At the r2SCAN, of the electrons alone, at long wavelengths level, CsCu2ICl2 (P2_1/m, #11) shows a refractive index anisotropy (Δn) of 0.093 and a RI of 1.902.
According to HSE06, of the electrons alone, at long wavelengths, Li4WO5 (P-1, #2) has a refractive index anisotropy (Δn) of 0.084 and a RI of 1.876.
According to r2SCAN, of the electrons alone, at long wavelengths, Rb4K6Tl5Cl15 (P4/mmm, #123) has a refractive index anisotropy (Δn) of 0.074 and a RI of 1.794.
According to r2SCAN, of the electrons alone, Hg2SCN (P-1, #2) has a refractive index anisotropy (Δn) of 1.882 and a RI of 3.009.
At the r2SCAN, of the electrons alone, at long wavelengths level, Rb2GeI2Br2 (Fmm2, #42) shows a refractive index anisotropy (Δn) of 0.263 and a RI of 2.189.
According to r2SCAN, of the electrons alone, at long wavelengths, NaInTe2 (I4/mcm, #140) has a refractive index anisotropy (Δn) of 0.489 and a RI of 2.862.
At the HSE06, of the electrons alone, at long wavelengths level, LiRaF3 (P4/nmm) shows a refractive index anisotropy (Δn) of 0.016 and a RI of 1.530.
At the r2SCAN, of the electrons alone, at long wavelengths level, Ba4PtSe3 (R-3m, #166) shows a refractive index anisotropy (Δn) of 0.005 and a RI of 2.384.